Computed values

Task: estimate the DFT-LDA result for W4GaAlC2 (space group P-6m2) (-0.5% uniaxial strain along [0001]).
Answer: average DOS within approximately ±0.2 eV of the Fermi level 0.537 states/eV per atom

Task: estimate the DFT-LDA result for CdSiN$_{2}$ (space group P$\bar{6}$m2, No. 187) (same cell size and shape as ZnSiN$_{2}$).
Answer: average DOS within approximately ±0.2 eV of the Fermi level 0.363 states/eV per atom and ⟨v$_{F}$⟩ 5.676 10⁵ m/s

Q: What does DFT (PBE) give for HfZrN2 (space group P-6m2)?
A: The average DOS within approximately ±0.2 eV of the Fermi level is 0.271 states/eV per atom and the ⟨v$_{F}$⟩ is 4.711 10⁵ m/s.

Task: estimate the WC result for KGaHg2 (space group F-43m).
Answer: average DOS within approximately ±0.2 eV of the Fermi level 0.428 states/eV per atom and ⟨v$_{F}$⟩ 8.697 10⁵ m/s